## Al2Th (space group No. 227), (111) face
DFT-r2SCAN results
surface energy γ: 1.17 J/m²

## MnFe8 (space group R-3)
DFT-r2SCAN results
formation energy: 0.05 eV atom⁻¹

## Rh6Ti2H (space group No. 225)
DFT-r2SCAN results
r2SCAN square-wire resistivity ρ (w = 8 nm, T = 300 K, any SOC correction included): 18.9 μΩ cm
Drude relaxation time at room temperature (r2SCAN, with any spin-orbit correction): 14.7 fs
phonon-limited resistivity at 77 K from the Ziman formula (r2SCAN, including any spin-orbit correction): 1.30 μΩ cm
r²SCAN intraband plasma frequency with spin-orbit coupling correction, if any: 5.68 eV
temperature coefficient of the phonon-limited resistivity at room temperature (r2SCAN, with any spin-orbit correction): 0.379 % per K
r2SCAN electrical resistivity anisotropy ratio (max/min, including any SOC correction): 1.00

## CaTiV(PO4)3 (space group R3c)
DFT-HSE06 results
Λ_50 at room temperature (phonon BTE, HSE06): 26.6 nm
four-phonon scattering fraction for heat-carrying phonons at room temperature (BTE, HSE06): 22.8 %